Simulation summary

In4PSb3 [Pmm2]; PET-OMat-S (machine-learned potential); bulk modulus B 40 GPa
Ti8C3N [C222]; MACE-MPA-0 (machine-learned potential); bulk modulus B 167 GPa
ZnCd3Se2STe [Pm]; PET-MAD-S 1.6 (machine-learned potential); bulk modulus B 49 GPa
MgCdGe2O6 [R3]; SevenNet-0+D3(BJ) (machine-learned potential); bulk modulus B 162 GPa
titanium molybdenum cobalt silicide TiMoCo2Si2 [Pmc21]; PET-OMat-S (machine-learned potential); bulk modulus B 208 GPa
PtAu [P4/mmm]; PBE; bulk modulus B 189 GPa
intermetallic Pd2Ni2AuIn5 [Pm]; PET-OMat-S (machine-learned potential); bulk modulus B 94 GPa
ScAl2GaO6 [R3]; SevenNet-0+D3(BJ) (machine-learned potential); bulk modulus B 209 GPa
In5P3As2 [Cm]; PET-OMat-S (machine-learned potential); bulk modulus B 54 GPa
intermetallic LiAg2 [P2/m]; PBEsol; bulk modulus B 68 GPa
intermetallic Ni2AuSn [Cmcm]; PET-OMat-S (machine-learned potential); bulk modulus B 144 GPa
ZnCd3Te3Se [R3m]; Stillinger-Weber (force field); bulk modulus B 48 GPa
Nb2Br3Cl5 [P1]; PBE+D3(BJ); bulk modulus B 16 GPa
κ-Fe3AlC [Pm-3m]; SevenNet-l3i5 (machine-learned potential); bulk modulus B 200 GPa
PbGeSi [Cm]; MACE-MPA-0 (machine-learned potential); bulk modulus B 46 GPa
intermetallic Ti2GaAl [Pmmm]; MACE-MPA-0 (machine-learned potential); bulk modulus B 121 GPa
Ni8Ag2Cu2Sn3Sb [I4/mmm]; PET-OMat-S (machine-learned potential); bulk modulus B 140 GPa
GaAlAs2 [Cm]; PBE; bulk modulus B 64 GPa
In2PSb [R-3m]; MACE-MPA-0 (machine-learned potential); bulk modulus B 55 GPa
intermetallic Mn2FeSn [Ama2]; SevenNet-l3i5 (machine-learned potential); bulk modulus B 131 GPa
Ti3CoNi2GeSi2 [Pm]; MACE-MPA-0 (machine-learned potential); bulk modulus B 175 GPa
Hf2CuAl3 [Cm]; MACE-MPA-0 (machine-learned potential); bulk modulus B 121 GPa
B2PN [Cm]; GFN1-xTB (tight binding); bulk modulus B 240 GPa
Ba2Cl3F [Pmc21]; PBEsol; bulk modulus B 36 GPa
Zn2SiGeAs4 [I-4]; r2SCAN; bulk modulus B 73 GPa
cadmium zinc selenide Cd4ZnSe5 [Cm]; Stillinger-Weber (force field); bulk modulus B 56 GPa
intermetallic Mg2NiZnSn2 [R3m]; PET-OMat-S (machine-learned potential); bulk modulus B 58 GPa
hafnium zirconium nitride Hf5ZrN8 [I-4]; PBEsol; bulk modulus B 133 GPa
Sn3SiGe2N8 [Pm]; MACE-MPA-0+D3(BJ) (machine-learned potential); bulk modulus B 156 GPa
hafnium zirconium nitride HfZr2N3 [C2/m]; PET-MAD-S 1.6 (machine-learned potential); bulk modulus B 212 GPa
scandium indium nitride Sc4InN5 [I4/mmm]; PBEsol; bulk modulus B 205 GPa
Sr2Ca2AsPBr2 [I4/mmm]; PBE; bulk modulus B 39 GPa